Simulation summary

Calculations on a neutral O atom on P's site in clean (110) surface of GaP (1.25 nm² surface cell) with r²SCAN+rVV10 yield an average O-host bond distance d_avg (surface atomic layer) of 1.98 angstrom, a mean O–host bond distance with O in the 2nd atomic layer of 2.13 angstrom and a mean bond length ⟨d(O–host)⟩ for O at a site in the 6th atomic layer of 2.13 angstrom.